Calculated properties

PET-OMat-S (machine-learned potential) gives MgGeN2 [I-42d] an elastic constant C44 of 132.0 GPa, a Poisson's ratio (Hill average) of 0.264, a longitudinal speed of sound in a polycrystal of 7.646 km/s, a transverse speed of sound in a polycrystal of 4.332 km/s and an elastic Debye temperature of 625.1 K.

PET-OMat-S (machine-learned potential) predicts that BaGa4Si3 [#123] has an elastic constant C44 of 28.28 GPa, a Poisson's ratio (Hill average) of 0.304, a longitudinal speed of sound in a polycrystal of 4.132 km/s, a transverse speed of sound in a polycrystal of 2.193 km/s and an elastic Debye temperature of 264.6 K.

MACE-MPA-0 (machine-learned potential) gives NiB4 [#166] an elastic constant C44 of 154.7 GPa, a Poisson's ratio (Hill average) of 0.254, a longitudinal speed of sound in a polycrystal of 9.351 km/s, a transverse speed of sound in a polycrystal of 5.373 km/s and an elastic Debye temperature of 913.6 K.

PET-OMat-S (machine-learned potential) predicts that SrZn2P [#119] has an elastic constant C44 of 6.38 GPa, a Poisson's ratio (Hill average) of 0.363, a longitudinal speed of sound in a polycrystal of 3.890 km/s, a transverse speed of sound in a polycrystal of 1.802 km/s and an elastic Debye temperature of 214.1 K.

PBEsol predicts that ordered Cs0.5K0.5Br [#225] has an elastic constant C44 of 3.99 GPa, a Poisson's ratio (Hill average) of 0.322, a longitudinal speed of sound in a polycrystal of 2.552 km/s, a transverse speed of sound in a polycrystal of 1.309 km/s and an elastic Debye temperature of 133.6 K.

SevenNet-l3i5 (machine-learned potential) gives Sc2HfN3 [#139] an elastic constant C44 of 125.9 GPa, a Poisson's ratio (Hill average) of 0.251, a longitudinal speed of sound in a polycrystal of 7.433 km/s, a transverse speed of sound in a polycrystal of 4.288 km/s and an elastic Debye temperature of 627.9 K.

PET-OMat-S (machine-learned potential) predicts that ordered Ta0.5Nb2.5Co [#139] has an elastic constant C44 of 39.97 GPa, a Poisson's ratio (Hill average) of 0.396, a longitudinal speed of sound in a polycrystal of 4.925 km/s, a transverse speed of sound in a polycrystal of 2.047 km/s and an elastic Debye temperature of 271.0 K.

SevenNet-l3i5 (machine-learned potential) gives K3BiF6 [R3] an elastic constant C44 of 13.02 GPa, a highest zone-centre vibration of the computed cell of 419.0 cm⁻¹, a Poisson's ratio (Hill average) of 0.310, a longitudinal speed of sound in a polycrystal of 3.501 km/s, a transverse speed of sound in a polycrystal of 1.838 km/s and an elastic Debye temperature of 222.2 K.

LDA gives Au3NbTe4 [#215] an elastic constant C44 of 17.16 GPa, a Poisson's ratio (Hill average) of 0.266, a longitudinal speed of sound in a polycrystal of 2.646 km/s, a transverse speed of sound in a polycrystal of 1.494 km/s and an elastic Debye temperature of 161.8 K.

PET-OMat-S (machine-learned potential) gives BaAuZn2Si [I4mm] an elastic constant C44 of 31.88 GPa, a Poisson's ratio (Hill average) of 0.309, a longitudinal speed of sound in a polycrystal of 3.506 km/s, a transverse speed of sound in a polycrystal of 1.844 km/s and an elastic Debye temperature of 218.9 K.

LDA gives Au3TaS4 [#215] an elastic constant C44 of 15.17 GPa, a Poisson's ratio (Hill average) of 0.295, a longitudinal speed of sound in a polycrystal of 3.119 km/s, a transverse speed of sound in a polycrystal of 1.681 km/s and an elastic Debye temperature of 192.0 K.

PBEsol gives Ag2AuTlTiSe4 [P-42m] an elastic constant C44 of 2.83 GPa.

PET-OMat-S (machine-learned potential) gives Ti2V3Fe [#166] an elastic constant C44 of 71.71 GPa, a Poisson's ratio (Hill average) of 0.338, a longitudinal speed of sound in a polycrystal of 6.422 km/s, a transverse speed of sound in a polycrystal of 3.175 km/s and an elastic Debye temperature of 437.7 K.

PBEsol predicts that ordered InP0.25As0.75 [#156] has an elastic constant C44 of 22.16 GPa, a Poisson's ratio (Hill average) of 0.299, a Vickers hardness (empirical estimate) of 4.041 GPa, a longitudinal speed of sound in a polycrystal of 4.159 km/s, a transverse speed of sound in a polycrystal of 2.226 km/s and an elastic Debye temperature of 245.3 K.

PET-OMAD-S (machine-learned potential) gives InAlTe3 [#161] an elastic constant C44 of 10.63 GPa, a Poisson's ratio (Hill average) of 0.369, a longitudinal speed of sound in a polycrystal of 3.420 km/s, a transverse speed of sound in a polycrystal of 1.558 km/s and an elastic Debye temperature of 170.3 K.

PET-OMAD-S (machine-learned potential) gives La3Sn [#139] an elastic constant C44 of 19.13 GPa, a Poisson's ratio (Hill average) of 0.323, a longitudinal speed of sound in a polycrystal of 3.042 km/s, a transverse speed of sound in a polycrystal of 1.557 km/s and an elastic Debye temperature of 167.0 K.

PET-MAD-S 1.6 (machine-learned potential) predicts that ordered Mg0.5Cd0.5SiAs2 [#82] has an elastic constant C44 of 45.16 GPa, a Poisson's ratio (Hill average) of 0.276, a longitudinal speed of sound in a polycrystal of 4.934 km/s, a transverse speed of sound in a polycrystal of 2.744 km/s and an elastic Debye temperature of 316.8 K.

SevenNet-0 (machine-learned potential) predicts that ordered Ga0.5Al1.5PBi [#160] has an elastic constant C44 of 16.33 GPa, a Poisson's ratio (Hill average) of 0.329, a longitudinal speed of sound in a polycrystal of 3.712 km/s, a transverse speed of sound in a polycrystal of 1.875 km/s and an elastic Debye temperature of 210.1 K.

PET-MAD-S 1.6 (machine-learned potential) predicts that Mg4LaAl3 [P4/mmm] has an elastic constant C44 of 33.37 GPa, a Poisson's ratio (Hill average) of 0.274, a longitudinal speed of sound in a polycrystal of 5.566 km/s, a transverse speed of sound in a polycrystal of 3.105 km/s and an elastic Debye temperature of 357.2 K.

SevenNet-l3i5 (machine-learned potential) predicts that Zn2AlBiO6 [R3] has an elastic constant C44 of 61.21 GPa, a Poisson's ratio (Hill average) of 0.319, a longitudinal speed of sound in a polycrystal of 6.101 km/s, a transverse speed of sound in a polycrystal of 3.145 km/s and an elastic Debye temperature of 469.3 K.

SevenNet-0 (machine-learned potential) predicts that CaInAsO [P63mc] has an elastic constant C44 of 21.11 GPa, a Poisson's ratio (Hill average) of 0.279, a longitudinal speed of sound in a polycrystal of 3.970 km/s, a transverse speed of sound in a polycrystal of 2.199 km/s and an elastic Debye temperature of 259.6 K.

PET-OMat-S (machine-learned potential) predicts that SrCa2Zn [P4/mmm] has an elastic constant C44 of 12.83 GPa, a Poisson's ratio (Hill average) of 0.228, a longitudinal speed of sound in a polycrystal of 3.623 km/s, a transverse speed of sound in a polycrystal of 2.151 km/s and an elastic Debye temperature of 214.7 K.

MACE-MPA-0 (machine-learned potential) predicts that Cd4SnSe5 [#139] has an elastic constant C44 of 20.65 GPa, a Poisson's ratio (Hill average) of 0.306, a longitudinal speed of sound in a polycrystal of 3.597 km/s, a transverse speed of sound in a polycrystal of 1.901 km/s and an elastic Debye temperature of 218.2 K.

MACE-MPA-0 (machine-learned potential) predicts that Zn3Al2Te6 [R3] has an elastic constant C44 of 15.62 GPa, a Poisson's ratio (Hill average) of 0.273, a longitudinal speed of sound in a polycrystal of 3.438 km/s, a transverse speed of sound in a polycrystal of 1.921 km/s and an elastic Debye temperature of 201.5 K.